Calculated properties

low quartz (O2Si), F-F pair (F(O)–F(i)), charge -1, spin 1/2, about C1 symmetry, nucleus: F with 1 Si at 1.74 Å, part of the defect, 2.19 Å from the atom with the most spin by r2SCAN on HSE06 geometries (remark: this charge is never the stable one) => Voronoi spin population of the atom 0.100 electrons
diamond cubic Si in Fd-3m, interstitial vanadium (V, which isn't a vacancy), charge +2, spin 3/2, about Td symmetry, nucleus: Si with 4 Si at 2.35 to 2.36 Å, 6.09 Å from the atom with the most spin, mean of 24 alike by HSE06 => Voronoi spin population of the atom 0.002 electrons, p-projected spin magnetization within the atom's PAW sphere 0.001 electrons
InGaZnO4 in P2/m, Ga on Zn's site next to interstitial O, Ga and Zn ordered in rows, charge 0, spin 1/2, about C1 symmetry, nucleus: O with 2 Ga at 1.81 to 1.88 Å, part of the defect and with the most spin by r2SCAN on HSE06 geometries (remark: this charge is never the stable one) => Voronoi spin population of the atom 0.523 electrons
baddeleyite-type HfO2, Ta in an interstitial position, charge +2, spin 1/2, about C1 symmetry, nucleus: O with 1 Ta at 2.12 Å and 4 Hf at 2.13 to 2.44 Å, 2.12 Å from the atom with the most spin by r2SCAN on HSE06 geometries => Voronoi spin population of the atom 0.025 electrons